Calculated properties

| compound | space group | system | method | remark | result |
|---|---|---|---|---|---|
| beta-Si3N4 | - | zinc replacing silicon, net magnetization 2 μB (q = 0), 1 μB (q = -1) | DD-r2SCAN | such values missed their lab check | photon energy of vertical emission on electron capture at charge 0, if radiative 4.85 eV; Franck-Condon photoionization energy for hole release from charge 0 2.10 eV |
| amorphous SiO2 with 4.1 OH/nm² | - | band of the symmetric C-H stretch of CH3 bonded to Si (2 modes per cell) at the reacting site after the step O-H* + O-SiMe2(NMe2)* → (O)2SiMe2* + HNMe2 (earlier: SiMe2(NMe2)2 binds at O-H and loses NMe2 as HNMe2), slab model with a cell area of 1.5 nm² | DFT-PBEsol | one small patch, and a learned potential made the glass; the product may have lower forms | average length of the stretching bonds 1.103 angstrom |
| bare Pt(111) | - | MoCl5 adsorbed on a full inhibitor layer of 3-hexyne (bound by hexyne → C6H9* + ½ H2; 3.0 per nm²), 1.67 nm² cell, gas at 10 Pa | transition-state theory on optB88-vdW//r2SCAN+rVV10 | not checked against measurements; each molecule is taken to wait as the bound ion; the adsorbed precursor is ionized, so this holds only at about one per cell; with estimated vibrations | lg θ_eq for molecular adsorption at 400 °C, with no reactions considered -1.4 |
| I2 adsorbed on Si-terminated IrSi(011) (axes b < a < c) | - | - | optB88-vdW//rev-vdW-DF2 | the same calculation in rev-vdW-DF2 missed its lab check on binding energies; some starts fell apart, so it may be short-lived | harmonic-oscillator adsorption free energy at 10 Pa, 200 °C 0.06 eV; harmonic-oscillator adsorption free energy at 10 Pa, 300 °C 0.29 eV; harmonic-oscillator adsorption free energy at 10 Pa, 400 °C 0.52 eV |
| wurtzite GaN with Sr on 4.17% of the cation sites and Zr on 4.17% of the cation sites | - | stress-free, one quasi-random Ga44Sr2Zr2N48 cell | r2SCAN+rVV10 | not checked against measurements | electromechanical coupling coefficient k_t² 2.7 % |
| an isolated pair of neutral Y and Tl atoms | - | lowest electronic state found, relative to the separate atoms | scalar-relativistic PBE0 | not checked against measurements | pair interaction energy at an interatomic distance of 0.8 Å 713.6 eV; pair interaction energy at an interatomic distance of 0.9 Å 438.3 eV; pair interaction energy at an interatomic distance of 1 Å 276.6 eV |
| SiH2I2 + CH3 → SiHI2 + CH4 (abstraction, gas phase) | - | - | transition-state theory with Eckart tunneling on PW6B95-D3(BJ)//ωB97X-D3(BJ) | - | decadic logarithm of the reaction rate constant in cm³ per molecule per second at 100 °C in the high-pressure limit -13.2; decadic logarithm of the reaction rate constant in cm³ per molecule per second at 200 °C in the high-pressure limit -13.0; decadic logarithm of the reaction rate constant in cm³ per molecule per second at 300 °C in the high-pressure limit -12.9; decadic logarithm of the reaction rate constant in cm³ per molecule per second at 400 °C in the high-pressure limit -12.7 |
| substitutional defect Hf_Mo in an unsupported 2H-MoS2 sheet one monolayer thick | - | - | hybrid DFT (HSE06) | such values missed their lab check | E(−1/−2) - E_VBM 1.83 eV; E_CBM - E(−1/−2) 0.39 eV; ε(-1/-2) − E_vac -4.54 eV |
| TiSi2 | No. 70 | unsupported (001) film with a thickness of 2.34 nm, made, slab of 11 atomic planes at 300 K, current flow parallel to [100], indexed with a shortest and c longest | DFT (r2SCAN) | not checked against measurements | ballistic Landauer conductance per unit width at μ − E_F = -0.2 eV 17.5 G₀/nm; ballistic Landauer conductance per unit width at μ − E_F = -0.1 eV 16.1 G₀/nm; ballistic Landauer conductance per unit width at μ − E_F = +0.1 eV 15.6 G₀/nm; ballistic Landauer conductance per unit width at μ − E_F = +0.2 eV 17.2 G₀/nm |
| wurtzite AlN | No. 186 | titanium replacing aluminum next to carbon replacing nitrogen, ground-state structure at each charge state q | DD-r2SCAN | its two charges lie on unlike sites or axes; not checked against measurements | E(0/−1) - E_VBM 5.16 eV; pressure derivative of the (0/-1) level position above the valence-band maximum 19 meV/GPa; shift per unit pressure of the (0/-1) trap depth measured from the conduction band edge, E_C − E_T 24 meV/GPa |
| gas-phase elimination of an atomic chlorine anion from TaCl4Br⁻ to leave TaCl3Br | - | - | ωB97M-V//ωB97X-D3(BJ) | not checked against measurements | dissociation energy D_0 2.68 eV |
| RuAl | No. 221 | surface step with line direction [1-11] on the (110) plane, one atomic layer in height, derived from (3 2 -1) without reconstruction, steps separated by terraces of width 6.1 Å | r2SCAN+rVV10 on rescaled PBEsol geometries | run without spin, though a magnetic state lies lower; such dipoles came out smaller than the few measured ones | dipole moment per step-edge period μ_step (positive for a work function decrease) 0.095 D |